Computed values

Crystal, Symmetry, System, Method, Remark, Result
4H-SiC, P6_3mc, "O_i-Ti_Si pair, 4H polytype, charge 0, Cs symmetry, local vibrational mode: the highest of 2, an asymmetric C-O-Si stretch", r2SCAN, the structure may be metastable in r2SCAN, share of the mode's kinetic energy (on the defect's O) 0.56; share of the mode's kinetic energy (on a C 1.40 Å from the defect's O) 0.38; share of the mode's kinetic energy (on a Si 1.62 Å from the defect's O) 0.03; angle of the motion from the c axis (for the defect's O) 10 degrees
monoclinic HfO2, -, "Sr_Hf-Si_Hf pair, charge -2, C1 symmetry, local vibrational mode: the 3rd highest of 3", r2SCAN, may lie within the host's longitudinal optical band, share of the mode's kinetic energy (on an O 1.67 Å from the defect's Si) 0.31; share of the mode's kinetic energy (on the defect's Si) 0.24; share of the mode's kinetic energy (on an O 1.66 Å from the defect's Si) 0.20
α-quartz SiO2, P3221, "C on Si's site next to interstitial Na, charge +1, C1 symmetry, local vibrational mode: the 4th highest of 5, in a phonon gap", r2SCAN, -, share of the mode's kinetic energy (on an O 1.36 Å from the defect's C) 0.03; angle of the motion from the c axis (for the defect's C) 54 degrees
Si, -, "C_i-Sn_Si pair, charge 0, Cs symmetry, local vibrational mode: the 3rd highest of 3, mostly of atoms other than the defect's C", r2SCAN, -, share of the mode's kinetic energy (on a Si 1.79 Å from the defect's C) 0.33; share of the mode's kinetic energy (on a Si 1.78 Å from the defect's C) 0.31; share of the mode's kinetic energy (on a Si 1.74 Å from the defect's C) 0.14
β-Si3N4, P63/m, "C on N's site next to C on Si's site, charge +1, C1 symmetry, local vibrational mode: the 2nd highest of 4, in a phonon gap", r2SCAN, the structure may be metastable in r2SCAN, share of the mode's kinetic energy (on a nearby N) 0.03
GaN, -, "H_i-B_Ga pair, charge +1, Cs symmetry, local vibrational mode: the 2nd highest of 13", r2SCAN, -, "share of the mode's kinetic energy (on the defect's B) 0.63; share of the mode's kinetic energy (on an N 1.52 Å from the defect's B, the highest in share of 3 such) 0.12; share of the mode's kinetic energy (on an N 1.52 Å from the defect's B, the 2nd highest in share of 3 such) 0.10; share of the mode's kinetic energy (on the defect's H) 0.07; share of the mode's kinetic energy (on an N 1.52 Å from the defect's B, the 3rd highest in share of 3 such) 0.02; angle of the motion from the c axis (for the defect's B) 84 degrees"